{"compound": "α-cristobalite SiO2(101) with 4.9 single silanols per nm²", "system": "band of the bend of OH bonded to Zr (mixed with the torsion of OH bonded to Si; one mode per cell) at the reacting site after the step Zr-O-H* + HfCl4 → Zr-O-HfCl3* + HCl (earlier: ZrCl4 binds at O-H and loses Cl as HCl, then H2O replaces the grafted group's Cl with OH, releasing HCl (three times)), 1.6 nm² cell", "method": "PBEsol", "remark": "not checked against measurements; the product may have lower forms", "infrared intensity (per cell, field normal to the surface) [km/mol]": 7.3}